monoclinic SiSH₂ in Cm by HSE06 => calculated band gap 2.83 eV
trigonal GeSi₆C in P3m1 by LDA => average volume per atom 17.2 A^3/atom
monoclinic La₂Fe₂Al₂C (lanthanum iron aluminum carbide) in C2/m by r²SCAN (remark: without LO-TO splitting) => ω_max(Γ) 831 cm⁻¹
monoclinic SrPbCdO₂ICl in Cm, same cell size and shape as CaPbCdO₂ICl by r²SCAN => avg. NN distance r_NN 2.415 angstrom, mean distance d_avg of the 3 nearest atoms from the Sr site 2.398 angstrom
L12 TaCo3 in Pm-3m, +1.6% biaxial strain in the (111) plane by mBEEF => density of electronic states g(E) within roughly 0.2 eV on either side of the Fermi level 0.641 states/eV per atom, Fermi velocity averaged over the Fermi surface 3.034 10⁵ m/s, E_strained − E_unstrained 9.543 meV/atom, average in-plane stress (tensile positive) 8.650 GPa
tetragonal NbAuAl₂ intermetallic in P4/mmm by HSE06 => density of electronic states g(E) within roughly 0.2 eV on either side of the Fermi level 0.226 states/eV per atom, Fermi velocity averaged over the Fermi surface 6.546 10⁵ m/s, G_VRH 76.23 GPa, Young's modulus (Voigt–Reuss–Hill average) 196.4 GPa, elastic tensor component C11 250.7 GPa, elastic tensor component C12 126.9 GPa
trigonal BaMgHg₂Al₂ intermetallic in P3̄m1 by LDA (VWN) => density of electronic states g(E) within roughly 0.2 eV on either side of the Fermi level 0.451 states/eV per atom
hexagonal BaHSBr in P6₃mc by LDA => average volume per atom 27.1 A^3/atom
In3AlP2 in Ibam by r2SCAN+SOC => E_form -0.09 eV atom⁻¹
cubic Ti₄SiC₃ in Pm3̄m by HSE06 => polycrystalline longitudinal sound velocity 9.271 km s⁻¹, transverse acoustic velocity v_T in polycrystalline form 5.479 km s⁻¹, Debye temperature derived from elastic moduli 801.0 K
TiZr2 in I4/mmm by r2SCAN+SOC => average volume per atom 21.5 A^3/atom
monoclinic MgV₂S₄ (magnesium vanadium sulfide) in C2/m by GGA-PBEsol => lowest zone-center optical phonon frequency (negative if imaginary) 163.7 cm⁻¹
rhombohedral ordered Sn₀.₃₇₅Si₀.₆₂₅ in R3m, at 2 GPa by GGA-PBEsol (remark: without LO-TO splitting) => ω_max(Γ) 468 cm⁻¹
RbCd4P2Bi in R-3m by MS-PBEl => average volume per atom 28.7 A^3/atom
trigonal ordered Mg₀.₅Hg₀.₅Te in P3m1, at 1 GPa by GGA-PBEsol => average volume per atom 33.2 A^3/atom
cubic YbPdAg₄ intermetallic in F4̄3m by HSE06 => E_form -0.22 eV atom⁻¹
tetragonal Ba₂V₂Se₂OF₂ in I4/mmm, uniaxially strained by -1.5% along [100] by SevenNet-0 (machine-learned potential) (remark: not the ground state) => average volume per atom 20.4 A^3/atom
monoclinic ordered CaSn₀.₅Ge₀.₅Se₂ in P2/m by SevenNet-l3i5 (machine-learned potential) => average volume per atom 26.7 A^3/atom
CdHg3ZnS5 in R3m by MACE-MPA-0 (machine-learned potential) => lowest zone-center optical phonon frequency (negative if imaginary) 21.26 cm⁻¹
tetragonal Mg₃SeTe₂ in I4̄m2 by GGA-PBEsol => static ε_r 7.8
tetragonal HfIn₂Ga intermetallic in I4̄m2 by GGA-PBEsol => Debye temperature derived from elastic moduli 271.8 K
tetragonal Sc₂S (scandium sulfide) in P4/nmm, -0.75% equibiaxial strain in (100) by PET-OMat-S (machine-learned potential) => E_strained − E_unstrained 0.761 meV/atom, average in-plane stress (tensile positive) -0.764 GPa
In2BiTe in R-3m by r²SCAN => lowest zone-center optical phonon frequency (negative if imaginary) 63.85 cm⁻¹
ZnHg3Se4 in P-43m by GGA-PBEsol => isotropic average of the lattice thermal conductivity tensor at 300 K 1.277 W/(m K), Tr(κ_L)/3 at 300 K with zero isotopic mass variance 1.280 W/(m K)
tetragonal GaBP₂ in P4̄m2, uniaxially strained by -0.5% along [001] by WC => E_strained − E_unstrained 0.238 meV/atom, uniaxial stress σ (positive in tension) -0.931 GPa
hexagonal ZrAs (zirconium arsenide) in P6₃/mmc, NiAs-type input structure by GGA-PBEsol => basal-plane ρλ 19.51 10⁻¹⁶ Ω m², out-of-plane (c-axis) ρλ product 10.64 10⁻¹⁶ Ω m², energy relative to the P63/mmc phase 79.46 meV/atom
MnP-type PtGe in Pnma by r²SCAN => density of electronic states g(E) within roughly 0.4 eV on either side of the Fermi level 0.255 states/eV per atom, frequency of the highest optical mode at Γ in the computed cell 250.7 cm⁻¹
Cd2Zn4S3Se3 in P3m1, +0.5% biaxial strain in the (10-10) plane by HSE06 => calculated band gap 1.67 eV
orthorhombic Mn₂Fe₃ intermetallic in Fmmm by HSE06 (remark: doubtful: it relaxed to a cell whose proportions differ from the given one's by over 8%) => E_form 0.16 eV atom⁻¹
trigonal HfSeTe in P3m1, uniaxially strained by +1.2% along [112̄0] by HSE06+D3(BJ) => average volume per atom 26.1 A^3/atom
monoclinic Cu₂SbPS₈ in C2 by r2SCAN+D3(BJ) => harmonic mean of the directional hole effective masses 1.662 m_e, frequency of the highest optical mode at Γ in the computed cell 607.9 cm⁻¹, E_mix (ref. CuPS₄ and CuSbS₄, both P1̄) -1.975 meV/atom
tetragonal BaCaGa intermetallic in P4/nmm by r²SCAN => phonon resistivity ρ_ph perpendicular to c at T = 300 K 31.28 μΩ-cm, c-axis ρ_e-ph at 300 K 177.0 μΩ-cm, λ 0.360, average distance an electron travels between collisions at 300 K 5.562 nm